Calculated properties

formula; symmetry; theory; remark; κph,min [W/mK]
Mn3 Mo1 V2; P4/mmm; r²SCAN; metallic, and in good metals electrons carry most of the heat; 1.0